Computed values

Within PBEsol, the (10-10) facet of hexagonal Hf2IrAl3 (P63/mmc, no. 194) (film thickness 13.5 Å) is found to have an electronic density of states near the Fermi level (within about 0.2 eV) of 0.869 states/eV per atom. Within PET-OMat-S (machine-learned potential), a neutral tin vacancy in monoclinic Cs2SnSb2 (C2/c, no. 15) (30-atom cell, chemical potentials of the pure elements) is found to have an E_form of 2.07 eV. Within HSE06, the (101) facet of tetragonal Ta4PtNi (P4/mcc, no. 124) (film thickness 5.9 Å) is found to have an electronic density of states near the Fermi level (within about 0.2 eV) of 0.784 states/eV per atom. monoclinic Mg3Al2SiO8 (Cm, no. 8) was studied in r2SCAN, where its E_f equals -2.98 eV per atom. The (11-20) facet of trigonal NaRhS2 (P-3m1, no. 164) (film thickness 5.4 Å) was studied in rSCAN, where its work function equals 4.73 eV. The (11-20) facet of trigonal Fe5Si (P-3m1, no. 164) (film thickness 5.9 Å) was studied in HSE12s, where its electronic density of states near the Fermi level (within about 0.2 eV) equals 0.262 states/eV per atom, its electron spin polarization in an energy window around EF equals 10.04 % and its largest atomic spin magnetic moment equals 3.192 μ_B. Within r2SCAN, Zn5SeTe4 (Cm) is found to have an E_f of -0.61 eV per atom. monoclinic Rb3As2 (C2/c, no. 15) was studied in PBEsol, where its bulk modulus equals 16 GPa. Within HSE06, a neutral aluminum vacancy in monoclinic Ag2AlTe3 (Cc, no. 9) (36-atom supercell) is found to have an electronic density of states near the Fermi level (within about 0.4 eV) of 0.441 states/eV per atom. orthorhombic Ba4AsSe2 (Cmcm, no. 63) was studied in HSE12s, where its calculated VBM–CBM gap equals 0.00 eV. Substitutional rhenium on the tin site in alpha-tin monosulfide (Pnma, no. 62) (1 out of 16) was studied in HSE06, where its lattice constant a equals 11.64 angstrom, its b-axis lattice constant equals 3.989 angstrom, its unit-cell parameter c equals 4.320 angstrom, its ⟨d⟩ from the doped site to its 3 NNs equals 2.378 angstrom and its volume change per atom equals -0.998 %. Within HSE06, a neutral nickel vacancy (site 1 of 2) in rhombohedral CuNi2GeO6 (R3, no. 146) (40-atom supercell) is found to have an electronic density of states near the Fermi level (within about 0.4 eV) of 0.045 states/eV per atom and a largest atomic spin magnetic moment of 1.653 μ_B. trigonal La2Pd6Al (P-3m1, no. 164) was studied in rMS-RPBEl (remark: doubtful: it includes the strain energy of another functional's geometry), where its E_f equals -0.86 eV per atom. Within MACE-MPA-0 (machine-learned potential), the (100) facet of tetragonal Ca6ZnGa (I4/mmm, no. 139) (film thickness 5.2 Å) is found to have a surface energy per unit area of 0.48 J/m2. L21 TaCo2Al was studied in PBEsol+DMFT, where its largest long-lived d-shell local moment in the paramagnetic state equals 0.491 μ_B and its largest instantaneous d-shell magnetic moment equals 1.457 μ_B. Within r2SCAN+rVV10, the (110) facet of cubic CoNiAs (F-43m, no. 216) (film thickness 7.6 Å) is found to have a work function of 4.81 eV.